Computed values

At the harmonic transition-state theory on rev-vdW-DF2 level, the reaction Hf(HN(CH3)2)(N(CH3)2)2(NH2)(Cp)* → Hf(N(CH3)2)2(NH2)(Cp)* + HN(CH3)2* on Hf/N-terminated HfN(100) (remark: this method missed its lab check on barriers; only an estimate, as no saddle converged) shows a log10 of the forward rate constant in s⁻¹ (200 °C) of 11.4, a log10 of the forward rate constant in s⁻¹ (300 °C) of 11.9, a log10 of the forward rate constant in s⁻¹ (400 °C) of 12.2 and a log10 of the backward rate constant in s⁻¹ (300 °C, per site at unit coverages) of 4.4.
According to harmonic transition-state theory on r2SCAN+rVV10//rev-vdW-DF2, the reaction Ir(C2H4)2(acac)* → Ir(C2H4)2* + acac* on Ir(111) precovered with 5.0 C2H5 per nm² (1.61 nm² cell, acac: acetylacetonate) (remark: the same calculation in rev-vdW-DF2 missed its lab check on clean surfaces' barriers; the barrier may be too high, as the path starts above the reactants' lowest state; DFT didn't follow the whole path; may be too fast, as any rise to the separated fragments isn't counted) has a log10 of the forward rate constant in s⁻¹ (200 °C) of -15.7, a log10 of the forward rate constant in s⁻¹ (300 °C) of -11.0, a log10 of the forward rate constant in s⁻¹ (400 °C) of -7.7 and a log10 of the reaction probability per collision from the gas (300 °C, if the layer doesn't block it) of -21.7.
At the harmonic transition-state theory on rev-vdW-DF2 level, the reaction Ni(CH2CHCH2)(Cp)* + H* → Ni(CH2CHCH2)* + CpH* on Al-terminated Ni2Al3(10-11) (remark: this method missed its lab check on barriers; the path may rise further; only an estimate, as no saddle converged) shows a log10 of the forward rate constant in s⁻¹ (200 °C, per site at unit coverages) of 7.6, a log10 of the forward rate constant in s⁻¹ (300 °C, per site at unit coverages) of 8.3, a log10 of the forward rate constant in s⁻¹ (400 °C, per site at unit coverages) of 8.8 and a log10 of the backward rate constant in s⁻¹ (300 °C, per site at unit coverages) of -13.5.
At the harmonic transition-state theory on optB88-vdW//rev-vdW-DF2 level, oxygen-assisted abstraction CH3CH2OH* + O* → CH3CH2O* + OH* on Mo(110) precovered with 10.7 O per nm² (surface cell area 1.12 nm²) (remark: the same calculation in rev-vdW-DF2 missed its lab check on clean surfaces' barriers; the layer has a lower arrangement that the search missed; the layer rearranges into a higher form than its reference, and a lower one may exist) shows a log10 of the forward rate constant in s⁻¹ (200 °C, per site at unit coverages) of 6.7, a log10 of the forward rate constant in s⁻¹ (300 °C, per site at unit coverages) of 7.7, a log10 of the forward rate constant in s⁻¹ (400 °C, per site at unit coverages) of 8.4 and a log10 of the backward rate constant in s⁻¹ (300 °C, per site at unit coverages) of 2.3.
At the harmonic transition-state theory on rev-vdW-DF2 level, the reaction Rh(EtCp)(chd)* → Rh(cyclo[C(CHCH3)CHCHCHCH])(chd)* + H* on Rh(211) (chd: 1,3-cyclohexadiene) (remark: this method missed its lab check on barriers; an adsorbate's ring lies on the surface, and has nearly left its metal) shows a log10 of the forward rate constant in s⁻¹ (200 °C) of 6.6, a log10 of the forward rate constant in s⁻¹ (300 °C) of 7.8, a log10 of the forward rate constant in s⁻¹ (400 °C) of 8.6 and a log10 of the backward rate constant in s⁻¹ (300 °C, per site at unit coverages) of -4.5.
At the harmonic transition-state theory on optB88-vdW//rev-vdW-DF2 level, CH3C(CH)N* dissociation to CH3CN* and CH* on the mixed Ni/Si termination of NiSi(010) (b < a < c setting) (remark: the same calculation in rev-vdW-DF2 missed its lab check on barriers; the barrier may be too low, as DFT didn't follow the whole path) shows a log10 of the forward rate constant in s⁻¹ (200 °C) of -0.2, a log10 of the forward rate constant in s⁻¹ (300 °C) of 2.1, a log10 of the forward rate constant in s⁻¹ (400 °C) of 3.8 and a log10 of the backward rate constant in s⁻¹ (300 °C, per site at unit coverages) of 1.0.
At the harmonic transition-state theory on r2SCAN+rVV10//rev-vdW-DF2 level, the surface reaction CH3CH2OH* → CH3CH2O* + H* over Ru(0001) at a chd coverage of 1.9 per nm² (1.59 nm² cell, chd: 1,3-cyclohexadiene) (remark: the same calculation in rev-vdW-DF2 missed its lab check on clean surfaces' barriers) shows a log10 of the forward rate constant in s⁻¹ (200 °C) of 8.6, a log10 of the forward rate constant in s⁻¹ (300 °C) of 9.4, a log10 of the forward rate constant in s⁻¹ (400 °C) of 9.9 and a log10 of the backward rate constant in s⁻¹ (300 °C, per site at unit coverages) of 0.7.
According to harmonic transition-state theory on optB88-vdW//rev-vdW-DF2, splitting of Pt(CO)2* into co-products Pt(CO)* and CO* on the (111) face of platinum (remark: the same calculation in rev-vdW-DF2 missed its lab check on barriers) has a log10 of the forward rate constant in s⁻¹ (200 °C) of 11.3, a log10 of the forward rate constant in s⁻¹ (300 °C) of 11.6, a log10 of the forward rate constant in s⁻¹ (400 °C) of 11.8 and a log10 of the backward rate constant in s⁻¹ (300 °C, per site at unit coverages) of 10.2.
At the harmonic transition-state theory on RPBE//rev-vdW-DF2 level, CH3CC(ads) → CH2CC(ads) + H(ads) on Al/Cu-terminated θ-CuAl2(101) shows a log10 of the forward rate constant in s⁻¹ (200 °C) of 0.2, a log10 of the forward rate constant in s⁻¹ (300 °C) of 2.4, a log10 of the forward rate constant in s⁻¹ (400 °C) of 3.9 and a log10 of the backward rate constant in s⁻¹ (300 °C, per site at unit coverages) of 3.9.
According to harmonic transition-state theory on rev-vdW-DF2, *SiH2I → *SiHI + *H on the Si/Ti-terminated Ti5Si3(0001) facet (remark: this method missed its lab check on barriers; the program warned about an electronic state) has a log10 of the forward rate constant in s⁻¹ (200 °C) of 9.4, a log10 of the forward rate constant in s⁻¹ (300 °C) of 10.1, a log10 of the forward rate constant in s⁻¹ (400 °C) of 10.5 and a log10 of the backward rate constant in s⁻¹ (300 °C, per site at unit coverages) of 2.6.
According to harmonic transition-state theory on optB88-vdW//rev-vdW-DF2, the reaction Sc(N(CH3)2)3* → Sc(CH3NCH2)(N(CH3)2)2* + H* on Sc/Si-terminated ScSi(010) (axes c < a < b) (remark: the same calculation in rev-vdW-DF2 missed its lab check on barriers; the barrier may be too low, as DFT didn't follow the whole path) has a log10 of the forward rate constant in s⁻¹ (200 °C) of 5.7, a log10 of the forward rate constant in s⁻¹ (300 °C) of 6.9, a log10 of the forward rate constant in s⁻¹ (400 °C) of 7.7, a log10 of the backward rate constant in s⁻¹ (300 °C, per site at unit coverages) of 0.6 and a log10 of the reaction probability per collision from the gas (300 °C) of 0.0.
At the harmonic transition-state theory on r2SCAN+rVV10//rev-vdW-DF2 level, the Zr(CH3O)(CH3)* → Zr(CH3O)* + CH3* step on Al-terminated D0₂₃ ZrAl3(110) (remark: the same calculation in rev-vdW-DF2 missed its lab check on barriers; the saddle has no imaginary mode on a rigid slab) shows a log10 of the forward rate constant in s⁻¹ (200 °C) of 3.5, a log10 of the forward rate constant in s⁻¹ (300 °C) of 5.2, a log10 of the forward rate constant in s⁻¹ (400 °C) of 6.4 and a log10 of the backward rate constant in s⁻¹ (300 °C, per site at unit coverages) of 7.6.
According to harmonic transition-state theory on rev-vdW-DF2, the reaction Co(tmeda)Cl2* + Si* → Co(tmeda)Cl* + SiCl* on Co/Si-terminated CoSi2(110) (tmeda: tetramethylethylenediamine) (remark: this method missed its lab check on barriers) has a log10 of the forward rate constant in s⁻¹ (200 °C, per site at unit coverages) of 7.2, a log10 of the forward rate constant in s⁻¹ (300 °C, per site at unit coverages) of 8.2, a log10 of the forward rate constant in s⁻¹ (400 °C, per site at unit coverages) of 8.9 and a log10 of the backward rate constant in s⁻¹ (300 °C, per site at unit coverages) of -1.5.
At the harmonic transition-state theory on RPBE//rev-vdW-DF2 level, the elementary step SiH3N(CH3)2* → N(CH3)2* + SiH3* on the Si-terminated tetragonal MoSi2(112) slab bearing 8.1 Cl per nm² (surface cell area 1.24 nm²) (remark: the surface itself rearranges; the layer has a lower arrangement that the search missed; the layer rearranges into a higher form than its reference, and a lower one may exist; may include a further rebuilding of the surface; may be too fast, as any rise to the separated fragments isn't counted; the reactant is unbound in this method, so this means little) shows a log10 of the forward rate constant in s⁻¹ (200 °C) of -36.3, a log10 of the forward rate constant in s⁻¹ (300 °C) of -28.1 and a log10 of the forward rate constant in s⁻¹ (400 °C) of -22.4.
At the harmonic transition-state theory on optB88-vdW//rev-vdW-DF2 level, the reaction COH* → OH* + C* on Al/Ru-terminated RuAl(110) (remark: the same calculation in rev-vdW-DF2 missed its lab check on barriers) shows a log10 of the forward rate constant in s⁻¹ (200 °C) of 4.5, a log10 of the forward rate constant in s⁻¹ (300 °C) of 5.9, a log10 of the forward rate constant in s⁻¹ (400 °C) of 6.9 and a log10 of the backward rate constant in s⁻¹ (300 °C, per site at unit coverages) of 0.6.
At the harmonic transition-state theory on optB88-vdW//rev-vdW-DF2 level, the dissociation of CH3CCHC* into CH2CCHC* and H* on the Si-terminated HfSi(210) surface (lattice parameters b < c < a) (remark: the same calculation in rev-vdW-DF2 missed its lab check on barriers) shows a log10 of the forward rate constant in s⁻¹ (200 °C) of 4.5, a log10 of the forward rate constant in s⁻¹ (300 °C) of 6.0, a log10 of the forward rate constant in s⁻¹ (400 °C) of 7.1 and a log10 of the backward rate constant in s⁻¹ (300 °C, per site at unit coverages) of 7.9.